Crystal  Symmetry  Case  Theory  Remark  Surface energy per unit area [J m⁻²]  experiment
RuTeSe  P2_13, #198  (110) surface  r2SCAN+rVV10  -  1.46  -
AuCaSi3  I4mm, #107  (101) surface  r2SCAN  -  0.89  -
NO2F  Aea2  (211) surface  r2SCAN+rVV10  -  0.05  -
Ga3BN4  Cm  (31-3) surface  r2SCAN  -  1.39  -
Al2Ni2CuCs5O10  P1, #1  (110) surface  r2SCAN  may be polar  0.47  -
AlAgSeS  Cc, #9  (11-1) surface  r2SCAN  -  0.47  -
GaCa4Se3  Cmcm, #63  (010) surface  r2SCAN  -  0.43  -
AuKRbSb  Pmmn, #59  (011) surface  r2SCAN+rVV10  -  0.38  -
TaC  P6_3/mmc, #194  (10-12) surface  r2SCAN  -  2.89  TaC (phase not stated): mean surface energy = 1.29 J/m² (1373 K)
Ru3FeSi4  R-3m, #166  (01-15) surface, non-spin-polarized  r2SCAN  -  1.91  -
PdRhNaSb  P4/nmm, #129  (113) surface  PBEsol  -  0.65  -
Ca2BaPN  P6_3/mmc, #194  (10-10) surface  r2SCAN  perhaps lowered by a distortion  1.24  -
GaLaBa2O5  P2_1/c, #14  (101) surface  r2SCAN  -  0.91  -
fergusonite TaLuO4  C2/c, #15  (010) surface  r2SCAN  -  0.79  -
BiCu3La3As3  R3c, #161  (12-32) surface  r2SCAN  may be polar  0.95  -
Al2Ni4MnSi  R-3m, #166  (11-20) surface  r2SCAN  -  1.62  -
SnBeRb2Te4  Fddd, #70  (012) surface  r2SCAN+rVV10  -  0.19  -
LuGaO3  P63/mmc  (10-10) surface  r2SCAN  -  1.12  -
CdBa2As2  Pm, #6  (001) surface  r2SCAN  -  0.55  -
Ti2Nb3Cu2  I4/mmm  (112) surface  r2SCAN  -  2.20  -
Cu4Ge11Te13  Cm, #8  (010) surface  r2SCAN  -  0.32  -
Cu3PO4  P-3m1, #164  (0001) surface  r2SCAN+rVV10  -  0.36  -
RbSbS2  C2/c  (22-1) surface  r2SCAN+rVV10  -  0.28  -
Pt2LaSr7  C2, #5  (11-1) surface  r2SCAN  -  0.47  -